We ran PBEsol+DMFT on a Se substitutional on O (Se_{O}) in gamma-Ni2SiO4 (1 in 16) and found that its largest lasting moment of a d shell in the paramagnet is 1.903 μB and its largest instantaneous moment of a d shell is 1.929 μB.
When a Sn substitutional on Zr (Sn_{Zr}) (next to 3 C and 3 N) in trigonal TiZr2CN2 [P3m1] (1 in 8) is calculated with PBEsol+DMFT, the largest lasting moment of a d shell in the paramagnet is 0.095 μB and the largest instantaneous moment of a d shell is 1.451 μB.
We ran PBEsol+DMFT on monoclinic CaCr2Se4 (calcium chromium selenide) [P2/m] and found that its largest lasting moment of a d shell in the paramagnet is 3.262 μB and its largest instantaneous moment of a d shell is 3.464 μB.
When a Ti substitutional on Hg (Ti_{Hg}) in wurtz-stannite HgCu2SiS4 (1 in 4) is calculated with PBEsol+DMFT, the largest lasting moment of a d shell in the paramagnet is 1.938 μB and the largest instantaneous moment of a d shell is 2.140 μB.
We ran PBEsol+DMFT on the (1 0 0) facet of tetragonal CaMnNiP2 (calcium manganese nickel phosphide) [I-4m2] (3.8 Å film) and found that its largest lasting moment of a d shell in the paramagnet is 3.245 μB and its largest instantaneous moment of a d shell is 3.427 μB.
When Pd substituting for Sn in L12 Pt3Sn [Pm-3m] (1 in 8) is calculated with PBEsol+DMFT, the largest lasting moment of a d shell in the paramagnet is 0.110 μB and the largest instantaneous moment of a d shell is 0.735 μB.
We ran PBEsol+DMFT on a 2D sheet of rhombohedral VTe2H [R3m] (1 layer) and found that its largest lasting moment of a d shell in the paramagnet is 0.000 μB and its largest instantaneous moment of a d shell is 1.809 μB.
When Al substituting for Mn in PbMn2O6 [P-31m] (1 in 6) is calculated with PBEsol+DMFT (remark: not the ground state), the largest lasting moment of a d shell in the paramagnet is 2.721 μB and the largest instantaneous moment of a d shell is 2.984 μB.
We ran PBEsol+DMFT on trigonal Ba3ZrCr2O9 (barium zirconium chromium oxide) [P-3m1] and found that its largest lasting moment of a d shell in the paramagnet is 1.877 μB and its largest instantaneous moment of a d shell is 2.345 μB.
We ran PBEsol+DMFT on a Mo substitutional on W (Mo_{W}) in hexagonal WRh3 intermetallic [P63/mmc] (1 in 6) and found that its largest lasting moment of a d shell in the paramagnet is 0.087 μB and its largest instantaneous moment of a d shell is 1.796 μB.
When a Sn substitutional on Mn (Sn_{Mn}) in tetragonal MnGaGe (manganese gallium germanide) [P4/nmm] (1 in 8) is calculated with PBEsol+DMFT, the largest lasting moment of a d shell in the paramagnet is 2.725 μB and the largest instantaneous moment of a d shell is 3.099 μB.
We ran PBEsol+DMFT on trigonal MgLaNi2Si2 (magnesium lanthanum nickel silicide) [P-3m1] and found that its largest lasting moment of a d shell in the paramagnet is 0.046 μB, its largest instantaneous moment of a d shell is 0.958 μB and its mass enhancement of the quasiparticles is 1.122.
We ran PBEsol+DMFT on Mo2VSe6 [Cm] and found that its largest lasting moment of a d shell in the paramagnet is 0.362 μB, its largest instantaneous moment of a d shell is 1.840 μB and its mass enhancement of the quasiparticles is 1.274.
When hexagonal BaRuO3 (barium ruthenium oxide) [P63mc] is calculated with PBEsol+DMFT, the largest lasting moment of a d shell in the paramagnet is 0.813 μB, the largest instantaneous moment of a d shell is 1.676 μB and the mass enhancement of the quasiparticles is 1.960.
We ran PBEsol+DMFT on an Au substitutional on Rh (Au_{Rh}) in cubic Nb3Rh intermetallic [Pm-3n] (25% Au) and found that its largest lasting moment of a d shell in the paramagnet is 0.091 μB and its largest instantaneous moment of a d shell is 1.739 μB.
When triclinic MnFe2Co2 intermetallic [P-1] is calculated with PBEsol+DMFT, the largest lasting moment of a d shell in the paramagnet is 2.413 μB and the largest instantaneous moment of a d shell is 2.947 μB.
When an In substitutional on Si (In_{Si}) in hexagonal Fe3Si (iron silicide) [P63/mmc] (25% In) is calculated with PBEsol+DMFT, the largest lasting moment of a d shell in the paramagnet is 1.351 μB and the largest instantaneous moment of a d shell is 2.111 μB.
When TiCrAs [P-62m] is calculated with PBEsol+DMFT, the largest lasting moment of a d shell in the paramagnet is 0.314 μB, the largest instantaneous moment of a d shell is 1.982 μB and the mass enhancement of the quasiparticles is 1.331.
We ran PBEsol+DMFT on a Mo substitutional on Cr (Mo_{Cr}) in monoclinic CrWN2 (chromium tungsten nitride) [Cm] (1 in 8) and found that its largest lasting moment of a d shell in the paramagnet is 2.536 μB and its largest instantaneous moment of a d shell is 2.888 μB.
When a neutral Cs vacancy (V_{Cs}) in trigonal Cs2LiCrI6 (cesium lithium chromium iodide) [P-3m1] (30-atom cell) is calculated with PBEsol+DMFT, the largest lasting moment of a d shell in the paramagnet is 3.437 μB and the largest instantaneous moment of a d shell is 3.626 μB.
When Ni5SiS2 [I4/mmm] is calculated with PBEsol+DMFT, the largest lasting moment of a d shell in the paramagnet is 0.096 μB, the largest instantaneous moment of a d shell is 1.033 μB and the mass enhancement of the quasiparticles is 1.328.
When a neutral W vacancy (site 1 of 2) in W2Rh3Co3 [P-6m2] (24-atom cell) is calculated with PBEsol+DMFT, the largest lasting moment of a d shell in the paramagnet is 0.455 μB and the largest instantaneous moment of a d shell is 1.558 μB.
We ran PBEsol+DMFT on cubic ZrRuCoGa intermetallic [F-43m] and found that its largest lasting moment of a d shell in the paramagnet is 0.019 μB and its largest instantaneous moment of a d shell is 1.436 μB.
When Cd substituting for Mn in BaMnNiP2 [I-4m2] (1 in 5) is calculated with PBEsol+DMFT, the largest lasting moment of a d shell in the paramagnet is 1.037 μB and the largest instantaneous moment of a d shell is 2.210 μB.
We ran PBEsol+DMFT on FeF2 [C2/m] (remark: not the ground state) and found that its largest lasting moment of a d shell in the paramagnet is 3.915 μB and its largest instantaneous moment of a d shell is 3.926 μB.
When the (1 0 0) facet of orthorhombic BaVN3 (barium vanadium nitride) [Cmcm] (8.5 Å film) is calculated with PBEsol+DMFT, the largest lasting moment of a d shell in the paramagnet is 0.859 μB and the largest instantaneous moment of a d shell is 1.782 μB.
When tetragonal Sc3Co2Pd intermetallic [P4/mmm] is calculated with PBEsol+DMFT, the largest lasting moment of a d shell in the paramagnet is 0.330 μB and the largest instantaneous moment of a d shell is 1.439 μB.
When a Se substitutional on B (Se_{B}) in rhombohedral Ir3NiB3 (iridium nickel boride) [R-3] (8.33% Se) is calculated with PBEsol+DMFT, the largest lasting moment of a d shell in the paramagnet is 0.092 μB and the largest instantaneous moment of a d shell is 1.052 μB.
We ran PBEsol+DMFT on the (1 1 0) facet of thortveitite-type Mn2As2O7 (10.4 Å film) (remark: not the ground state) and found that its largest lasting moment of a d shell in the paramagnet is 4.872 μB and its largest instantaneous moment of a d shell is 4.885 μB.
We ran PBEsol+DMFT on the (110) surface of In2Ti2O7 [C2/m] (5.2 Å film) and found that its largest lasting moment of a d shell in the paramagnet is 0.000 μB and its largest instantaneous moment of a d shell is 1.195 μB.
When rhombohedral Cu3HgCo4S8 (copper mercury cobalt sulfide) [R-3m] is calculated with PBEsol+DMFT, the largest lasting moment of a d shell in the paramagnet is 0.186 μB, the largest instantaneous moment of a d shell is 1.302 μB and the mass enhancement of the quasiparticles is 1.269.
We ran PBEsol+DMFT on a Cu substitutional on Nb (Cu_{Nb}) in cubic Sr2AlNbO6 (strontium aluminum niobium oxide) [Fm-3m] (1 in 4) and found that its largest lasting moment of a d shell in the paramagnet is 0.000 μB and its largest instantaneous moment of a d shell is 0.943 μB.